First-principles data

Task: estimate the DFT-r2SCAN result for NiNb (space group No. 221).
Answer: lattice constant a 3.061 angstrom, density 8.775 g cm⁻³ and ⟨dNN⟩ 2.651 angstrom

Q: What does GW (G₀W₀@r2SCAN) give for zinc-blende SiSn (-0.75% biaxial strain in the (111) plane)?
A: The calculated band gap is 1.07 eV.

Q: What does PET-OMat-S+D3(BJ) (machine-learned potential) give for C10H12Br2CuN4O2 (space group No. 2) (at 2 GPa)?
A: The lowest zone-centre optic mode frequency (negative when imaginary) is 48.65 cm⁻¹.

Q: What does DFT-PBEsol give for Ta2WB6 (space group No. 166) (-1% uniaxial strain along [11-20])?
A: The near-Fermi-level density of states (DOS, window half-width ≈ 0.2 eV) is 0.365 states/eV per atom, the E_strained − E_unstrained is 1.432 meV per atom and the uniaxial tensile stress (negative in compression) is -5.103 GPa.

Q: What does EAM (force field) give for Ti2FePd9 (space group No. 123) (+3% shear strain between [001] and [100])?
A: The E_strained − E_unstrained is 2.625 meV per atom and the shear stress σs is 1.858 GPa.

Task: estimate the DFT-PBEsol result for Ti2W3O12 (space group No. 60).
Answer: near-Fermi-level density of states (DOS, window half-width ≈ 0.4 eV) 0.384 states/eV per atom, electron spin polarization in an energy window around EF 43.82 %, arithmetic mean of the Voigt and Reuss shear moduli 30.39 GPa, Hill Young's modulus EH 78.76 GPa, maximum spin magnetic moment on a single atom 0.488 μ_B and isotropic Poisson ratio (VRH) 0.296

Task: estimate the PET-OMat-S (machine-learned potential) result for Ba4Zn6TlInSn8 (space group No. 121).
Answer: C44 24.12 GPa, isotropic Poisson ratio (VRH) 0.326, polycrystalline P-wave velocity 3.037 km/s, polycrystalline transverse sound velocity 1.544 km/s and Debye temperature from elastic wave velocities 169.5 K

Task: estimate the DFT-PBEsol result for RbNbI5Cl (space group No. 1).
Answer: formation energy from the elements -1.00 eV per atom

Q: What does optPBE-vdW give for PrFe2C2 (space group I4/mmm)?
A: The near-Fermi-level density of states (DOS, window half-width ≈ 0.2 eV) is 2.045 states/eV per atom and the maximum spin magnetic moment on a single atom is 0.113 μ_B.

Task: estimate the rev-vdW-DF2 result for hexagonal Ge2Bi2Te5 (space group P-3m1).
Answer: harmonic average of the effective mass of holes over crystal directions 0.088 m_0

Task: estimate the DFT-HSE06 result for Lu3O (space group No. 193).
Answer: near-Fermi-level density of states (DOS, window half-width ≈ 0.2 eV) 0.666 states/eV per atom, arithmetic mean of the Voigt and Reuss shear moduli 44.96 GPa, Hill Young's modulus EH 111.9 GPa, C11 125.3 GPa, C12 57.10 GPa and C13 34.57 GPa

Task: estimate the DFT-r2SCAN result for RuCu3Ga5 (space group No. 119) (at 10 GPa).
Answer: lattice constant a 3.827 angstrom, unit-cell edge length c 17.70 angstrom, density 8.205 g cm⁻³, ⟨dNN⟩ 2.369 angstrom, shortest Ga–neighbor distance in the first coordination shell 2.336 angstrom and maximum first-shell Ga–neighbour separation r_max 3.034 angstrom

Q: What does DFT-PBEsol give for RbNiO6I (space group No. 149) (at 4.5 GPa)?
A: The calculated Eg (direct) is 1.280 eV.

Task: estimate the DFT-HSE06 result for CaSn2Te3 (space group No. 164) (+2% biaxial strain in the (0001) plane).
Answer: average electron effective mass 0.18 m_0

Task: estimate the DFT-PBEsol result for Nb3CAs (space group No. 63).
Answer: mean atomic volume 14.5 Å^3/atom

Q: What does AM05 give for Ge2SnSSe2 (space group No. 164)?
A: The formation energy from the elements is -0.34 eV per atom.

Q: What does BLYP give for Ru7Co (space group Fm-3m)?
A: The near-Fermi-level density of states (DOS, window half-width ≈ 0.2 eV) is 1.083 states/eV per atom.

Task: estimate the DFT-PBEsol result for RbIF6 (space group No. 166).
Answer: lowest zone-centre optic mode frequency (negative when imaginary) -38.37 cm⁻¹, onset energy of strong light absorption (abs. coeff. 10/μm) 3.981 eV, 589 nm reflectivity 8.087 %, index of refraction n for 589 nm light 1.795, imaginary part of the refractive index at 589 nm 0.000 and index of refraction n for 193 nm light 1.660

Q: What does DFT-r2SCAN give for InAlSb2 (space group No. 160) (-1% biaxial strain in the (0001) plane)?
A: The strain component in the direction normal to (0001) is 0.546 %.

Task: estimate the PET-MAD-S 1.6 (machine-learned potential) result for IrAuS4 (space group No. 10).
Answer: formation energy from the elements -0.37 eV per atom

Task: estimate the PET-OMat-S (machine-learned potential) result for NbWMoCo5 (space group No. 38).
Answer: formation energy from the elements 0.00 eV per atom

Q: What does DFT-PBEsol give for Li2CuIn (space group No. 216)?
A: The bulk elastic modulus is 54 GPa.

Q: What does DFT-r2SCAN give for Ti2SiGe (space group C2/m) (-1% biaxial strain in the (100) plane)?
A: The lattice constant a is 8.503 angstrom, the cell length b is 3.612 angstrom, the unit-cell edge length c is 8.829 angstrom, the density is 5.393 g cm⁻³, the ⟨dNN⟩ is 2.619 angstrom and the shortest Ge–neighbor distance in the first coordination shell is 2.625 angstrom.

Q: What does HSE06+D3(BJ) give for Nb2Sn3S10 (space group C2/m) (+3% shear strain between [010] and [100])?
A: The average electron effective mass is 1.15 m_0.